Crystal & Symmetry & System & Method & Remark & Result \\
\hline
inverse spinel zinc orthostannate & P4$_1$22 & Pb replacing Zn (Pb$_\text{Zn}$), on the 4c site with 4 O neighbours at a mean 1.99 Å & r²SCAN with HSE06 band edges & such peaks were too low in GaN & photoluminescence peak energy for radiative recombination of a conduction-band electron with the defect in charge state +2 0.98 eV \\
CpH adsorbed on Ir(111) & - & - & rev-vdW-DF2 & - & minimum adsorbate–surface C–Ir distance 2.13 angstrom; max. C-C bond length (adsorbate) 1.53 angstrom \\
Hf(NEt2)4 adsorbed on Ru(0001), with a full layer of H in fcc hollows & - & coverage 0.63 per nm², reacted: HfC16H41N4 (with H from the surface, unbound) & vdW-DF2 & not checked against measurements; other products may be lower & energy of reactive adsorption from the gas phase, negative for exothermic adsorption -1.45 eV \\
glassy HfAl$_2$O$_5$ & - & one He atom, at one cell's bottleneck, in a ring of 4 Al, 2 Hf and 6 O atoms, centred 1.55 Å from the nearest atom of the undisturbed glass, closest contact He to O 2.06 Å & PBE0-D3(BJ) on r²SCAN+rVV10 geometries & not checked against measurements; a learned potential made the glass & permeation barrier (highest point on the lowest-barrier path through the glass, relative to the free gas) 1.08 eV; migration energy E$_m$ (deepest site to the peak of the lowest-barrier path across the glass) 0.74 eV \\